{"compound": "orthorhombic TaNbHfN3 (tantalum niobium hafnium nitride)", "space_group": "Amm2", "method": "r²SCAN", "DOS within ~0.2 eV of EF [states/eV per atom]": 0.416}
{"compound": "A15 Ta3Si", "space_group": "Pm-3n", "method": "r²SCAN", "DOS within ~0.2 eV of EF [states/eV per atom]": 1.015}
{"compound": "orthorhombic intermetallic NiCu2Al", "space_group": "Cmmm", "method": "r²SCAN", "DOS within ~0.2 eV of EF [states/eV per atom]": 0.474, "Fermi velocity averaged over the Fermi surface [10⁵ m/s]": 5.157}
{"compound": "hexagonal BeSiP2", "space_group": "P-6m2", "method": "PBE", "DOS within ~0.2 eV of EF [states/eV per atom]": 0.460, "Fermi velocity averaged over the Fermi surface [10⁵ m/s]": 6.475}
{"compound": "rhombohedral intermetallic NiMn", "space_group": "R-3m", "system": "-3% biaxial strain parallel to (0001)", "method": "LDA", "DOS within ~0.2 eV of EF [states/eV per atom]": 1.559, "Fermi velocity averaged over the Fermi surface [10⁵ m/s]": 2.982, "energy difference ΔE with respect to the unstrained lattice [meV/atom]": 41.72, "average in-plane stress (tensile positive) [GPa]": -23.55}
{"compound": "monoclinic Ga2In2AsSb3", "space_group": "Pm", "method": "PBEsol", "DOS within ~0.2 eV of EF [states/eV per atom]": 0.076}
{"compound": "tetragonal Pb2CGe", "space_group": "P-4m2", "method": "PBEsol", "DOS within ~0.2 eV of EF [states/eV per atom]": 0.230}
{"compound": "trigonal Ga3AsSb2", "space_group": "P3m1", "method": "SCAN", "remark": "doubtful", "DOS within ~0.2 eV of EF [states/eV per atom]": 0.034}